First-principles data

formula, method, remark, nearest-neighbor Ni distance at the lowest-energy site [Å], "perpendicular height over the clean surface's highest atom, in the most favorable site [Å]", Bader charge at the lowest-energy site [e], "adatom local spin magnetic moment, magnitude, by Hirshfeld analysis at the energetically most favourable site [Bohr magnetons]"
single Re atom adsorbed on Ni(100), RPBE, "the adatom is metastable, as it's lower once it enters or rearranges the surface", 2.31, 1.48, 0.08, 1.09